First-principles data

Compound & Space group & System & Method & Remark & Smallest-magnitude principal value of the ¹⁷O hyperfine tensor [MHz] & ¹⁷O A-tensor eigenvalue of intermediate magnitude [MHz] & Principal component of A(¹⁷O) with the largest absolute value [MHz] & Core correction A$_{1c}$ to the ¹⁷O Fermi-contact hyperfine coupling [MHz] \\
\hline
monoclinic HfO$_{2}$ & P2$_{1}$/c & N on the O site adjacent to Nb on the Hf site, charge +1, spin 1/2, on the O site with 3 Hf at a mean 2.08 Å, about C1 symmetry, nucleus: O with 3 Hf at 2.02 to 2.16 Å, 2.8 Å from the atom with the most spin & HSE & this charge is never the stable one & -4.35 & -4.64 & -18.8 & 3.83 \\